r²SCAN+rVV10 predicts that a short-circuited NbN(111)/Al0.86Sc0.14N(0001)/NbN(111) capacitor with a wurtzite film and N-terminated electrodes (8 cation planes thick, ordered alloy with zigzag chains of the rarer cation, rock-salt NbN strained to fit the film, single domain, at the interface that the polarization points away from) (remark: not checked against measurements; an electrode reconstructed; an interface reacted; the film reconstructed here) has a surface density of contacts between the film's Al and the electrode's Nb of 9.9 per nm², a shortest distance from a film aluminum atom to an electrode niobium atom of 2.58 angstrom, a mean interfacial bond length between film Al and electrode Nb of 3.05 angstrom, a surface density of contacts between the film's Sc and the electrode's Nb of 4.9 per nm², a shortest distance from a film scandium atom to an electrode niobium atom of 3.12 angstrom and a mean interfacial bond length between film Sc and electrode Nb of 3.29 angstrom.